In$_{2}$Ga$_{2}$AlSb$_{5}$ (Imm2) was studied in DFT-PBEsol, where its Debye temperature from elastic wave velocities equals 230.7 K. Within DFT (LDA), CaLaS$_{2}$ (P4/mmm) is found to have a Debye temperature from elastic wave velocities of 375.0 K. Mg$_{2}$VAs$_{3}$ (Cmc2$_{1}$) was studied in PET-OMAD-S (machine-learned potential), where its Debye temperature from elastic wave velocities equals 164.5 K. Within hybrid DFT (HSE06), Ba$_{2}$Sr$_{2}$P$_{2}$O (I4/mmm) is found to have a Debye temperature from elastic wave velocities of 290.9 K. FrCs$_{3}$Pt$_{2}$H$_{4}$ (Amm2) was studied in PET-MAD-S 1.6 (machine-learned potential), where its Debye temperature from elastic wave velocities equals 101.3 K. Within PET-OMAD-S (machine-learned potential), CaMg$_{2}$NBi (P4/mmm) is found to have a Debye temperature from elastic wave velocities of 388.1 K. TlMgInCl$_{6}$ (P312) was studied in DFT-PBEsol, where its Debye temperature from elastic wave velocities equals 166.1 K. Within DFT-PBEsol, Sr$_{2}$PdAl (R3m) is found to have a Debye temperature from elastic wave velocities of 134.9 K. Within hybrid DFT (HSE06), PtPd$_{2}$Al (P4/mmm) is found to have a Debye temperature from elastic wave velocities of 318.4 K. Within HISS, NaRhS$_{2}$ (R$\bar{3}$m) is found to have a Debye temperature from elastic wave velocities of 392.9 K. Zr$_{2}$TaN$_{3}$ (Immm) was studied in DFT-PBEsol, where its Debye temperature from elastic wave velocities equals 595.1 K. Al$_{3}$Pb (Pm$\bar{3}$m) was studied in EAM (force field), where its Debye temperature from elastic wave velocities equals 139.5 K. Within DFT (r2SCAN), MoSi2-type Ti2Pd (I4/mmm) is found to have a Debye temperature from elastic wave velocities of 404.3 K. Ru3Pd3Ge2Si (Amm2) was studied in DFT-PBEsol, where its Debye temperature from elastic wave velocities equals 322.5 K. Within DFT-PBEsol, SrInAlSe$_{4}$ (P4/nbm) is found to have a Debye temperature from elastic wave velocities of 211.9 K. Within DFT-PBEsol, Mg$_{4}$Pt$_{3}$AuSb$_{4}$ (P$\bar{4}$3m) is found to have a Debye temperature from elastic wave velocities of 246.4 K. Co$_{2}$NiAl$_{3}$ (C2/m) was studied in DFT-PBEsol, where its Debye temperature from elastic wave velocities equals 575.1 K. GaInS2 (R3m) was studied in DFT (r2SCAN), where its Debye temperature from elastic wave velocities equals 199.6 K. Be3Cd2Zn2Se7 (R3m) was studied in DFT-PBEsol, where its Debye temperature from elastic wave velocities equals 279.9 K. MgPbHg$_{2}$S$_{4}$ (I$\bar{4}$2m) was studied in HISS, where its Debye temperature from elastic wave velocities equals 123.9 K. Within DFT-PBEsol, Na$_{2}$CaCl$_{4}$ (C2/m) is found to have a Debye temperature from elastic wave velocities of 218.4 K. Within DFT (r2SCAN), LaY$_{3}$Se$_{8}$ (Cm) is found to have a Debye temperature from elastic wave velocities of 233.1 K. InAsO$_{3}$ (R3m) was studied in DFT-PBEsol, where its Debye temperature from elastic wave velocities equals 285.2 K. LaAuGa$_{2}$ (R$\bar{3}$m) was studied in DFT-PBEsol, where its Debye temperature from elastic wave velocities equals 245.6 K.